compound & case & functional & remark & result \\
\hline
Zn-doped AlSb (F-43m, 5.4×10²⁰ cm⁻³, 3.12% of Al sites substituted) & non-SOC calculation, ordered array of charge-neutral dopants, undoped r2SCAN+rVV10 cell parameters & HSE06 on r2SCAN geometries & not checked against measurements & doping-induced valence band edge shift (aligned at the host cores) 0.103 eV; spectral weight retained by the valence band edge 97 %; Zn-projected weight of the valence-band edge 1.4 %; CBM energy of the doped crystal relative to the pristine CBM, after alignment at the host cores 0.051 eV; Bloch spectral weight of the CB edge 99 %; percentage contribution of zinc to the conduction band minimum (CBM) 0.7 % \\
SiGe (F-43m) with Zn on 6.25% of the Si sites (1.5×10²¹ cm⁻³) & ordered alloy, periodic array of neutral dopants, at the undoped r2SCAN lattice, no spin-orbit coupling & TASK on r2SCAN geometries & not checked against measurements & doping-induced valence band edge shift (aligned at the host cores) 0.427 eV; spectral weight retained by the valence band edge 83 %; Zn-projected weight of the valence-band edge 7.3 %; CBM energy of the doped crystal relative to the pristine CBM, after alignment at the host cores 0.179 eV; Bloch spectral weight of the CB edge 96 %; percentage contribution of zinc to the conduction band minimum (CBM) 1.7 % \\
diamond (Fd-3m) with 1.56% of the C atoms replaced by Sn (2.8×10²¹ cm⁻³) & periodic charge-neutral doping, pristine r2SCAN lattice constants, SOC not included & LAK on r2SCAN geometries & not checked against measurements & doping-induced valence band edge shift (aligned at the host cores) 0.599 eV; spectral weight retained by the valence band edge 62 %; Sn-projected weight of the valence-band edge 16 %; CBM energy of the doped crystal relative to the pristine CBM, after alignment at the host cores -0.034 eV; Bloch spectral weight of the CB edge 91 %; percentage contribution of tin to the conduction band minimum (CBM) 4.1 % \\
HfS2 (P-3m1) with Ta on 11.1% of the Hf sites (1.7×10²¹ cm⁻³) & bulk layered crystal, periodic array of neutral dopants, at the undoped r2SCAN+rVV10 lattice, no spin-orbit coupling & r2SCAN on r2SCAN+rVV10 geometries & not checked against measurements & doping-induced valence band edge shift (aligned at the host cores) -0.033 eV; spectral weight retained by the valence band edge 99 %; Ta-projected weight of the valence-band edge 0.1 %; valence band edge spin splitting (minority minus majority) 0.010 eV; CBM energy of the doped crystal relative to the pristine CBM, after alignment at the host cores -0.223 eV; Bloch spectral weight of the CB edge 76 % \\
InGaZnO4 (R3m) with Y on 6.25% of the In sites (7.7×10²⁰ cm⁻³) & crystal with Ga and Zn in separate layers, periodic array of neutral dopants, at the undoped r2SCAN lattice, no spin-orbit coupling & LAK on r2SCAN geometries & not checked against measurements & doping-induced valence band edge shift (aligned at the host cores) -0.001 eV; spectral weight retained by the valence band edge 99 %; Y-projected weight of the valence-band edge 0.1 %; CBM energy of the doped crystal relative to the pristine CBM, after alignment at the host cores 0.078 eV; Bloch spectral weight of the CB edge 97 %; percentage contribution of yttrium to the conduction band minimum (CBM) 0.5 % \\
cubic BN (F-43m) with Si/(Si+B) = 3.12% (2.7×10²¹ cm⁻³) & periodic charge-neutral doping, pristine r2SCAN lattice constants, SOC not included & r2SCAN meta-GGA & not checked against measurements & doping-induced valence band edge shift (aligned at the host cores) -0.106 eV; spectral weight retained by the valence band edge 99 %; Si-projected weight of the valence-band edge 0.6 %; CBM energy of the doped crystal relative to the pristine CBM, after alignment at the host cores -0.288 eV; Bloch spectral weight of the CB edge 98 %; percentage contribution of silicon to the conduction band minimum (CBM) 9.1 % \\
Br-doped CdTe (F-43m, 9.0×10²⁰ cm⁻³, 6.25% of Te sites substituted) & non-SOC calculation, ordered array of charge-neutral dopants, undoped r2SCAN+rVV10 cell parameters & TASK on r2SCAN geometries & not checked against measurements & doping-induced valence band edge shift (aligned at the host cores) -0.115 eV; spectral weight retained by the valence band edge 92 %; Br-projected weight of the valence-band edge 0.8 %; CBM energy of the doped crystal relative to the pristine CBM, after alignment at the host cores -0.216 eV; Bloch spectral weight of the CB edge 97 %; percentage contribution of bromine to the conduction band minimum (CBM) 1.8 % \\
Mo-site-doped 2H-MoS$_{2}$ (P63/mmc) with an atomic ratio Zr/(Mo + Zr) of 4.17% (7.7×10²⁰ cm⁻³) & bulk layered compound, periodic impurities in the neutral charge state, lattice vectors from r2SCAN+rVV10 before doping, SOC off & r2SCAN on r2SCAN+rVV10 geometries & not checked against measurements; its carriers just fill a band of the ordered array, and might be free in a random alloy & doping-induced valence band edge shift (aligned at the host cores) 0.119 eV; spectral weight retained by the valence band edge 88 %; Zr-projected weight of the valence-band edge 2.7 %; CBM energy of the doped crystal relative to the pristine CBM, after alignment at the host cores 0.039 eV; Bloch spectral weight of the CB edge 94 %; percentage contribution of zirconium to the conduction band minimum (CBM) 0.3 % \\
P63mc phase of AlN incorporating 1.3×10²¹ O atoms per cm³ in place of 2.78% of its N atoms & periodic charge-neutral doping, pristine r2SCAN lattice constants, SOC not included & r2SCAN meta-GGA & not checked against measurements & doping-induced valence band edge shift (aligned at the host cores) -0.059 eV; spectral weight retained by the valence band edge 97 %; O-projected weight of the valence-band edge 0.4 %; CBM energy of the doped crystal relative to the pristine CBM, after alignment at the host cores -0.278 eV; Bloch spectral weight of the CB edge 90 %; percentage contribution of oxygen to the conduction band minimum (CBM) 5.2 % \\
InGaZnO$_{4}$:La (R3m, 11.1% substitution on the Zn site, [La] = 1.4×10²¹ cm⁻³) & periodically doped crystal, Ga and Zn segregated by layer, neutral dopants, cell held at the pristine r2SCAN size and shape, no spin-orbit interaction & TASK on r2SCAN geometries & not checked against measurements & doping-induced valence band edge shift (aligned at the host cores) -0.194 eV; spectral weight retained by the valence band edge 79 %; La-projected weight of the valence-band edge 0.4 %; CBM energy of the doped crystal relative to the pristine CBM, after alignment at the host cores -0.009 eV; Bloch spectral weight of the CB edge 94 %; percentage contribution of lanthanum to the conduction band minimum (CBM) 0.9 % \\
cubic BN (F-43m) with Sn on 3.12% of the B sites (2.7×10²¹ cm⁻³) & periodic array of neutral dopants, at the undoped r2SCAN lattice, no spin-orbit coupling & r2SCAN meta-GGA & not checked against measurements & doping-induced valence band edge shift (aligned at the host cores) -0.013 eV; spectral weight retained by the valence band edge 91 %; Sn-projected weight of the valence-band edge 2.6 %; CBM energy of the doped crystal relative to the pristine CBM, after alignment at the host cores -0.196 eV; Bloch spectral weight of the CB edge 96 %; percentage contribution of tin to the conduction band minimum (CBM) 12 % \\
GaSb (F-43m) with Be on 6.25% of the Ga sites (1.1×10²¹ cm⁻³) & periodic array of neutral dopants, at the undoped r2SCAN+rVV10 lattice, no spin-orbit coupling & LAK on r2SCAN geometries & not checked against measurements & doping-induced valence band edge shift (aligned at the host cores) 0.084 eV; spectral weight retained by the valence band edge 99 %; Be-projected weight of the valence-band edge 1.1 %; CBM energy of the doped crystal relative to the pristine CBM, after alignment at the host cores 0.145 eV; Bloch spectral weight of the CB edge 97 %; percentage contribution of beryllium to the conduction band minimum (CBM) 1.3 % \\
AlP (F-43m) with Zn on 1.56% of the Al sites (3.8×10²⁰ cm⁻³) & periodic array of neutral dopants, at the undoped r2SCAN lattice, no spin-orbit coupling & r2SCAN meta-GGA & not checked against measurements & doping-induced valence band edge shift (aligned at the host cores) 0.094 eV; spectral weight retained by the valence band edge 82 %; Zn-projected weight of the valence-band edge 3.9 %; CBM energy of the doped crystal relative to the pristine CBM, after alignment at the host cores 0.034 eV; Bloch spectral weight of the CB edge 99 %; percentage contribution of zinc to the conduction band minimum (CBM) 0.6 % \\
S-doped SiGe (F-43m, 7.3×10²⁰ cm⁻³, 3.12% of Ge sites substituted) & ordered alloy, neutral dopants in a periodic supercell, undoped r2SCAN lattice parameters, -43m site symmetry, without SOC & LAK on r2SCAN geometries & not checked against measurements; another form is close in energy, and other methods may prefer it; its carriers are neither clearly free nor bound & doping-induced valence band edge shift (aligned at the host cores) -0.099 eV; spectral weight retained by the valence band edge 96 %; S-projected weight of the valence-band edge 1.4 % \\
P63mc phase of InN incorporating 2.0×10²¹ Te atoms per cm³ in place of 6.25% of its N atoms & periodic charge-neutral doping, pristine r2SCAN lattice constants, SOC not included & TASK on r2SCAN geometries & not checked against measurements & doping-induced valence band edge shift (aligned at the host cores) 0.180 eV; spectral weight retained by the valence band edge 62 %; Te-projected weight of the valence-band edge 24 %; CBM energy of the doped crystal relative to the pristine CBM, after alignment at the host cores -0.140 eV; Bloch spectral weight of the CB edge 87 %; percentage contribution of tellurium to the conduction band minimum (CBM) 1.4 % \\
InN (space group P63mc) with 1.39% O occupancy of the N sites (4.5×10²⁰ O atoms per cm³) & periodic charge-neutral doping, pristine r2SCAN lattice constants, SOC not included & LAK on r2SCAN geometries & not checked against measurements & doping-induced valence band edge shift (aligned at the host cores) -0.027 eV; spectral weight retained by the valence band edge 98 %; O-projected weight of the valence-band edge 0.1 %; CBM energy of the doped crystal relative to the pristine CBM, after alignment at the host cores -0.058 eV; Bloch spectral weight of the CB edge 99 %; percentage contribution of oxygen to the conduction band minimum (CBM) 0.5 % \\
In$_{2}$O$_{3}$:Se (Ia-3, 4.17% of O sites, [Se] = 1.9×10²¹ cm⁻³) & periodic charge-neutral doping, pristine r2SCAN lattice constants, SOC not included & LAK on r2SCAN geometries & not checked against measurements & doping-induced valence band edge shift (aligned at the host cores) -0.051 eV; spectral weight retained by the valence band edge 85 %; Se-projected weight of the valence-band edge 0.5 %; CBM energy of the doped crystal relative to the pristine CBM, after alignment at the host cores 0.194 eV; Bloch spectral weight of the CB edge 93 %; percentage contribution of selenium to the conduction band minimum (CBM) 2.6 % \\